First-principles data

## 4H-SiC(000-1) with a monolayer of H (one on each outermost C atom), etch step (*Si)3CH + H(g) → (*Si)2CH2 + *Si• (H• breaking the C-Si back bond, from the C side), 0.98 nm² cell
r²SCAN+rVV10 results
remark: on the hexagonally stacked one of this polytype's two terraces
C-H distance at the transition state (a bond that the reaction forms): 1.28 Å
scissile C–Si bond length in the transition structure: 2.04 angstrom
lower limit of the transition-state imaginary vibrational frequency: 736 cm⁻¹